[HSE] InGaZnO4 in P2/m, Li on Zn's site next to N on O's site, Ga and Zn ordered in rows, charge +3, spin 1/2, on the O site with 2 Ga and 2 Zn at a mean 1.99 Å, about C1 symmetry, nucleus: O with 1 N at 1.38 Å and 2 Ga at 2.00 to 2.11 Å, 1.38 Å from the atom with the most spin: principal component of A(¹⁷O) with the smallest absolute value = 6.57 MHz, principal component of A(¹⁷O) with the second-largest magnitude = 10.1 MHz, largest-magnitude principal value of the ¹⁷O hyperfine tensor = -52.0 MHz, core spin-polarisation contribution to A_iso(¹⁷O) = 14.3 MHz
[r²SCAN] rutile TiO2 in P42/mnm, Ag on Ti's site: Bader charge on Ag for defect charge state q = +1 = 1.64 e, Bader charge on Ag for defect charge state q = 0 = 1.51 e, Bader charge on Ag for defect charge state q = -2 = 1.15 e, Bader charge on Ag for defect charge state q = -3 = 0.87 e
[r²SCAN] the Σ33 (225)[1-10] symmetric tilt grain boundary in CsCl-type RuAl (remark: a lower structure may exist): smallest distance between two Al atoms = 2.58 Å, shortest Al–Ru interatomic distance = 2.37 Å, smallest distance between two Ru atoms = 2.51 Å
[DD-r²SCAN] alpha-Al2O3 in R-3c, Ca(Al) defect, in its lowest form at each charge (remark: the supercell may bias an open shell's anisotropy; not checked against measurements): lowest diagonal component of the elastic dipole tensor in its principal axes, for charge state +1 and a Fermi level at the valence band edge (positive if it swells the crystal) = 17.2 eV, middle eigenvalue of the elastic dipole tensor, charge state +1, EF at the valence band maximum (positive for lattice expansion) = 23.2 eV, P1 in the +1 charge state for EF = Ev (elastic dipole principal values ordered P1 ≥ P2 ≥ P3, positive for dilatation of the crystal) = 28.0 eV
[r²SCAN] Ru in Fm-3m, Pt replacing Ru at the coherent twin interface with (111) twin plane (remark: not checked against measurements; the reference site may not be converged): ΔE_seg (site adjacent to the fault plane, nearest position, negative = segregation favored) = 0.309 eV, minimum segregation energy among sites near the fault, negative if attractive = -0.030 eV
[r²SCAN+rVV10//rev-vdW-DF2] Ni(CH2CHCH2)2* + O* -> Ni(CH2CHCH2)(CH2CHCH)* + OH* on Ni (111) (remark: the same calculation in rev-vdW-DF2 missed its lab check): E_act vs. separately adsorbed reactants = 0.90 eV
[scalar-relativistic r²SCAN] Si + Nb system (two neutral atoms in free space), lowest electronic state found, the interaction energy over the bare nuclei's repulsion (remark: not checked against measurements): ratio of the interatomic potential to the unscreened nuclear Coulomb repulsion at 1.8 Å = -7.18e-06, ratio of the interatomic potential to the unscreened nuclear Coulomb repulsion at 2 Å = -0.000521
[DD-r²SCAN] zinc-blende GaP in F-43m, O on P's site next to Si on Ga's site, in its lowest form at each charge (remark: not checked against measurements): defect relaxation volume for q = 0 = -16.9 Å3, (dE_f/dε_∥)_min over orientations, (001) biaxial strain, tension positive, q = 0 = 17 meV/%, (dE_f/dε_∥)_max over orientations, (001) biaxial strain, tension positive, q = 0 = 296 meV/%, strain sensitivity of the defect formation energy under [110] uniaxial tensile stress, signed minimum over orientations (q = 0) = -13 meV/%, dE_f/dε for uniaxial stress ∥ [110] (ε > 0 in tension, q = 0, max. over orientations) = 167 meV/%
[HSE06 (relaxed in HSE06)] N2 molecule at an interstitial site in amorphous InGaZnO with an In:Ga:Zn ratio of 5:1:3, at a site beside a void where it rests at charge 0 as an N2 molecule, with N bonded to In at 2.63 Å, and N bonded to Zn at 2.14 Å, Fermi level at the conduction band minimum, against N2 gas (remark: a learned potential made the glass; not checked against measurements; without dispersion; one site in one model): formation energy at charge 0 = 2.16 eV
[HISS + transition-state theory with r²SCAN prefactors] H at an O vacancy site in amorphous In Ga oxide with In and Ga in the atomic ratio 3:1, mean over sites (remark: a learned potential made the glass; not checked against measurements; in r2SCAN it would probably ionise first at some sites): order of magnitude (log10) of the per-second rate of the lowest-barrier hop from H on metal to hydroxyl at 100 °C, charge +1 = -5.1, order of magnitude (log10) of the per-second rate of the lowest-barrier hop from H on metal to hydroxyl at 250 °C, charge +1 = 0.1, order of magnitude (log10) of the per-second rate of the lowest-barrier hop from H on metal to hydroxyl at 400 °C, charge +1 = 3.1
[HSE06 on r²SCAN geometries] heavily tin-doped 4H-SiC (P6_3mc) with 1.56% carbon-site substitution (7.6×10²⁰ cm⁻³), periodic array of neutral dopants, site beside 4 Si (hexagonal), at the undoped r2SCAN lattice, site symmetry 3m, no spin-orbit coupling (remark: not checked against measurements; another form is close in energy, and other methods may prefer it; other states lie between the host-like edges): theoretical gap between occupied and unoccupied bands of the doped supercell at the sampled k-points = 1.947 eV
[RPA+rSE@PBEsol//r²SCAN+rVV10] SiH4 adsorbed on hydroxylated β-Ga2O3(010) with 5.8 terminal OH and 5.8 bridging OH per nm², coverage 0.73 per nm², intact (remark: not checked against measurements): adsorption energy E_ads (negative = exothermic) = -0.32 eV
[harmonic transition-state theory on RPBE//rev-vdW-DF2] the reaction CF3* → CF2* + F* on Rh(111): lg(k_fwd/s⁻¹) at 200 °C = 8.1, lg(k_fwd/s⁻¹) at 300 °C = 8.9, lg(k_fwd/s⁻¹) at 400 °C = 9.5, log10 kb (s⁻¹ per site, unit coverages) at 300 °C = 9.5
[LAK on r²SCAN geometries] amorphous indium zinc oxide with an atomic In:Zn ratio of 1:2, O atom (neighbours Zn at 1.93 Å (which has 4 O), Zn at 1.96 Å (4 O), In at 2.05 Å (4 O); 3.01 Å from the defect) with the most spin in its sphere at an O vacancy (charge +1; the missing O was bonded to 1 In and 2 Zn; nearest metals Zn at 1.9 Å, Zn at 1.9 Å, In at 2.1 Å, Zn at 3.3 Å and Zn at 3.4 Å) (remark: a learned potential made the glass; this form is never the stable one in HSE06): s-channel spin population in the atom's projector augmented-wave sphere = 0.006 electrons, spin-up minus spin-down p occupancy of the atom's PAW sphere = 0.080 electrons
[LAK on r²SCAN geometries] amorphous gallium zinc oxide with an atomic Ga:Zn ratio of 1:5, O atom (bonded to 4 Zn; 3.76 Å from the defect) at interstitial H (charge -1; as a hydroxyl; nearest metals Zn at 2.4 Å, Zn at 2.4 Å, Zn at 2.6 Å, Zn at 2.6 Å and Zn at 3.3 Å) (remark: such values missed their lab check; a learned potential made the glass; it may ionize in a larger cell; metals trap two of the electrons, and in HSE06 such forms are almost never as stable as charge +1; includes a lasting rearrangement of the glass): NQCC C_Q for ¹⁷O = 0.54 MHz
[r²SCAN+rVV10] single Ni adatom on free-standing monolayer h-BN with one B monovacancy under 4% biaxial tensile strain (remark: this method missed its lab check): E_ads at the most favorable site, referenced to the isolated atom, positive for binding = 8.13 eV, saddle-point energy for permeation relative to the free atom = -7.84 eV, energy relative to bulk Ni at its deepest site = -3.28 eV, relative energy of the pass-through transition state (zero: Ni atom in its bulk) = -2.99 eV, energy relative to an adatom on the pristine sheet at its deepest site = -7.17 eV, relative energy of the pass-through transition state (zero: adatom on pristine sheet) = -6.88 eV
[r²SCAN] amorphous oxide of indium, gallium and tin, metal atomic ratio 4:1:1 (remark: a learned potential made the glass; not checked against measurements): fraction of Sn atoms with coordination number 5 = 12 %, fraction of Sn atoms with coordination number 6 = 85 %, fraction of Sn atoms with coordination number 7 = 3 %
[r²SCAN] 4H-SiC, N(i)–N(i) pair, 4H polytype, charge 0, C1 symmetry, local vibrational mode: the 4th highest of 5 found about its light atoms (remark: may lie within the host's longitudinal optical band): change in harmonic vibrational wavenumber upon ¹⁵N labeling of both ¹⁴N atoms in the defect = -4.0 cm-1
[r²SCAN-D4/SMD//B3LYP-D4] the aqueous cleavage of the Si-Si bond of SiH(NH2)2-SiH3 (a cluster model of silicon-rich nitride) by OH⁻, 3 further explicit waters, etchant at 1 mol/L, associative path (remark: this method missed its lab check; the change with temperature is unreliable): lg(k/s⁻¹) per bond from Eyring theory at 80 °C and c(etchant) = 1 mol/L = 5.5
[ωB97X-D3(BJ)] gaseous ZrCp(OH)⁺, doublet, cation of: (cyclopentadienyl)(hydroxo)zirconium: energy of zero-point vibrations = 2.638 eV
[r²SCAN] amorphous indium gallium oxide with an atomic In:Ga ratio of 1:2, O atom (bonded to 2 In and 2 Ga; 2.43 Å from the defect) at an O vacancy (charge +2; the missing O was bonded to 1 In and 2 Ga; nearest metals In at 1.9 Å, Ga at 2.0 Å, Ga at 2.1 Å, In at 3.3 Å and In at 3.4 Å) (remark: such values missed their lab check; a learned potential made the glass; includes a lasting rearrangement of the glass): NQCC C_Q for ¹⁷O = -1.40 MHz, ηQ = 0.59
[r²SCAN+rVV10] α-cristobalite SiO2(101) surface with 4.9 single silanol groups per nm², C atom (in C9H21HfO3; bonded to H, O and 2 C; one of 3 alike) of the adsorbed product of the step O-H* + Hf(OiPr)4 → O-Hf(OiPr)3* + iPrOH, coverage 0.61 per nm² (remark: the product may have lower forms): length of the C–H bond = 1.10 Å, length of the C–O bond = 1.42 Å, carbon–carbon bond length = 1.52 Å, Δz above the uppermost heavy atom of the adsorbate-free surface = 3.0 Å
[r²SCAN+rVV10] 2-atom Co nanocluster on a single-layer 1T-HfS2 nanosheet, lowest heaped or upright form: closest Co···Co contact within the cluster = 2.31 Å, nearest-neighbour distance to surface S = 2.18 Å, total Bader charge of the cluster = 0.59 e, Hirshfeld-partitioned net spin moment on the supported cluster = 3.9 μB, cluster adhesion energy referenced to the unrelaxed gas-phase cluster in its supported shape (positive means bound) = 3.26 eV
[PBEsol (partly with r²SCAN force constants) + T-matrix and Boltzmann transport] MgO in Fm-3m, Pb(Mg) defect, neutral, 1e20 defects/cm³ (remark: the same calculation in r2SCAN missed its lab check): average inverse relaxation time for phonon-defect scattering at 2 THz (mass term only) = 17 ns⁻¹, average inverse relaxation time for phonon-defect scattering at 3 THz (mass term only) = 710 ns⁻¹, average inverse relaxation time for phonon-defect scattering at 4 THz (mass term only) = 130 ns⁻¹, average inverse relaxation time for phonon-defect scattering at 6 THz (mass term only) = 42 ns⁻¹, average inverse relaxation time for phonon-defect scattering at 8 THz (mass term only) = 25 ns⁻¹, average inverse relaxation time for phonon-defect scattering at 12 THz (mass term only) = 20 ns⁻¹
[transition-state theory on HSE06-D3(BJ)//r²SCAN+rVV10] amorphous HfO2 with 6.7 OH per nm², reaction O-H* + HfCp2Me2 → O-Hf(C5H5)2Me* + CH4 (HfCp2Me2 = bis(cyclopentadienyl)dimethylhafnium) at a full inhibitor layer of butanethiol (bound by BuSH + OH* → C4H9S* + H2O; 3.3 per nm²), 1.19 nm² cell, gas at 10 Pa (remark: not checked against measurements; a spectator ligand has slipped on or left its metal; a surface atom is drawn up, over an unknown barrier; an unconfirmed saddle; one patch of a glass that a learned potential made; the separated products may be too high; with estimated vibrations): log10(r_net / s⁻¹) per site at 150 °C, competing reactions neglected = -22.5, log10(r_net / s⁻¹) per site at 250 °C, competing reactions neglected = -18.7, log10(r_net / s⁻¹) per site at 350 °C, competing reactions neglected = -16.1
[GGA-PBEsol] Mo3Al in Pm-3n, disorder due to antisite defects, long-range order parameter 0.75, where 1 is ordered and 0 random: root-mean-square displacement of atoms from their ideal lattice positions = 0.03 Å, largest principal strain against the perfect crystal at equal volume (in any cell, uncertain by up to 2 points) = 0.1 %
[LAK on r²SCAN geometries] amorphous In-Ga-Zn oxide (In:Ga:Zn = 4:1:1), O atom (neighbours In at 2.08 Å (which has 4 O), In at 2.11 Å (6 O), Zn at 2.11 Å (4 O), In at 2.25 Å (6 O); 2.93 Å from the defect) at an O vacancy holding one H (charge 0; as H on metal; the missing O was bonded to 3 In and 1 Ga; nearest metals In at 1.8 Å, In at 1.9 Å, In at 2.5 Å, In at 3.3 Å and In at 3.4 Å) (remark: not checked against measurements; a learned potential made the glass; it may ionize in a larger cell; this form is never the stable one in HSE06): ¹⁷O isotropic hyperfine coupling constant = -70.0 MHz, principal value of A(¹⁷O) with the smallest magnitude = -54.0 MHz, intermediate-magnitude ¹⁷O A-tensor principal component = -55.0 MHz, largest-magnitude principal value of the ¹⁷O hyperfine tensor = -100 MHz
[r²SCAN] cuprite Cu2O, H(i)–H(i) pair, charge 0 (remark: such values missed their lab check, which had only other elements): initial-state Cu 2p core-level binding energy shift relative to the pristine crystal for an atom 1.5 Å from the defect center = 0.43 eV, initial-state Cu 2p core-level binding energy shift relative to the pristine crystal for an atom 1.7 Å from the defect center = -0.07 eV, initial-state Cu 2p core-level binding energy shift relative to the pristine crystal for an atom 2.0 Å from the defect center = -0.22 eV, initial-state Cu 2p core-level binding-energy shift relative to the perfect crystal (single atom 3.2 Å from the defect center, lower value of the 2 inequivalent sites at that distance) = 0.01 eV, initial-state Cu 2p core-level binding energy shift relative to the pristine crystal for an atom 3.2 Å from the defect center (higher value of 2 inequivalent site types at that distance) = 0.19 eV, initial-state Cu 2p core-level binding energy shift relative to the pristine crystal for an atom 3.3 Å from the defect center = -0.09 eV
[RPBE] clean TiN(100) surface with an adsorbed Ag_3 cluster, lowest form found, unreacted with the surface (remark: the same calculation in r2SCAN+rVV10 missed its lab check): binding energy per atom relative to isolated adatoms (positive = bound) = 0.31 eV, formation energy per atom relative to the bulk metal = 0.75 eV, average binding energy per atom of the supported cluster, free-atom reference (positive = bound) = 1.26 eV
[optB88-vdW//rev-vdW-DF2] CH overlayer on the Si-terminated (011) face of IrSi (b < a < c axis setting), 1.57 nm² cell (remark: not checked against measurements): E_f per adsorbate at 0.6 nm⁻² (average, referenced to CH4(g) and H2(g)) = 1.89 eV
[RPBE on rescaled r²SCAN geometries] W in Im-3m, unsupported nanowire of diameter 0.44 nm with its axis along [100], made, 3 atoms per repeat (remark: another spin state competes): Fermi-level DOS per atom = 1.77 states/(eV atom)
[ωB97X-D3(BJ)] gaseous SnCl3(NHMe)⁻, doublet, anion of: trichloro(methylamido)tin: highest Hirshfeld spin population among the chlorine atoms = 0.19, Hirshfeld spin population on the methylamido ligand = 0.05